Computed values

## tetragonal ZnFeSnO₄ (space group #91)
r2SCAN+U results
ΔE to next VB (same spin): 0.06 eV

## monoclinic MnPdAs₆ (space group #12)
r2SCAN results
V/N: 19.9 A^3/atom

## orthorhombic RhPt₂Cu (space group #65)
r2SCAN results
unscreened intraband plasma energy: 7.44 eV
minimum Drude plasma frequency over polarization directions: 6.92 eV
Q_LSP (−ε′/ε″) at 633 nm: 1.0
solar absorptance of an opaque sample: 21 %
light transmittance τ_v of a 10 nm layer: 19 %
width of the photon-energy range with hyperbolic dispersion: 0.00 eV

## tetragonal Cs₂CuZnCl₆ (space group #139)
r2SCAN+U+rVV10 results
formation enthalpy: -1.58 eV/atom

## orthorhombic BaAu₅Si₂ (space group #62)
r2SCAN results
barium electric field gradient (V_zz): -1.87 ×10²¹ V/m²
(V_xx − V_yy)/V_zz at the Ba site: 0.06
absolute value of the nuclear quadrupole coupling constant of barium: 10.7 MHz
max. NQR freq. (Ba): 5.35 MHz

## orthorhombic IrPtZn₆ (space group #69)
r2SCAN results
Ir 5d partial density of states at the Fermi level per eV per Ir atom: 0.48
Pt 5d partial density of states at the Fermi level per eV per Pt atom: 0.18
Zn 3d partial density of states at the Fermi level per eV per Zn atom: 0.010

## Ti2RuCu (space group P4/mmm)
r2SCAN results
interband imaginary permittivity ε″ at 0.5 eV: 48
interband imaginary permittivity ε″ at 0.75 eV: 26
interband imaginary permittivity ε″ at 1 eV: 29
interband imaginary permittivity ε″ at 1.25 eV: 28
interband imaginary permittivity ε″ at 1.5 eV: 22
interband imaginary permittivity ε″ at 2 eV: 21

## tetragonal BaZrSe₂S (space group #123)
r2SCAN with spin–orbit coupling results
spin splitting ΔE_VB: 0.00 meV
k-linear spin-splitting coefficient of the valence band: 0.00 eV Å
spin-orbit split-off energy of the conduction band: 0.063 eV
spin splitting of the conduction band: 0.00 meV
linear spin-splitting coefficient of the conduction band: 0.00 eV Å